With DFT (r2SCAN), we obtain for La2Au6Sn [P-3m1, #164] a reflectivity at 450 nm of 53 %, a reflectivity at 550 nm of 61 %, a reflectivity at 633 nm of 61 % and a reflectivity at 650 nm of 61 %.